LDA run on TiCo₅ (space group F-43m, No. 216), under biaxial strain of +2.25% in the (001) plane, other dimensions fixed finished: theoretical E_g = 0.00 eV